Q: What does r²SCAN give for Co_i in Zn4SeS3 (space group P-43m, cubic) (an ordered alloy)?
A: The Q_Bader(Co), q = +2 is 0.85 e, the Q_Bader(Co), q = +1 is 0.58 e and the Q_Bader(Co), q = 0 is 0.26 e.

Task: estimate the r²SCAN result for interstitial Co in HfO2 (space group Pca21).
Answer: Q_Bader(Co), q = -3 -0.50 e